Calculated properties

TiN(111) + 1 ML O (next-layer N sites) + 1/3 ML H (on O), reaction O-H* + Ru(dmbd)(CO)3 → O-Ru(CO)3(dmbd·H)* (Ru(dmbd)(CO)3 = tricarbonyl(2,3-dimethylbutadiene)ruthenium), 0.93 nm² cell | r²SCAN+rVV10 (remark: not checked against measurements) | E(adsorbed products) − E(separated reactants): -0.28 eV
bare amorphous HfO2, reaction Ru(PhEt)(Et-chd) → Ru(PhEt)* + Et-chd (Ru(PhEt)(Et-chd) = (1-ethyl-1,4-cyclohexadiene)(ethylbenzene)ruthenium), 1.19 nm² cell, gas at 10 Pa | transition-state theory on optB88-vdW//r²SCAN+rVV10 (remark: r2SCAN+rVV10 missed its lab check on sticking probabilities; a lower path may exist; crowded by its periodic images; one patch of a glass that a learned potential made) | activation energy for reaction out of the adsorbed state from the Arrhenius equation at 250 °C: 1.45 eV | log10 of the surface reaction rate constant relative to the adsorbed state, k in s⁻¹, T = 250 °C: 1.2 | log10 kr (reverse reaction, kr in s⁻¹) at 250 °C: 0.6 | log10 γ (γ = reaction probability per collision) at 250 °C: -1.9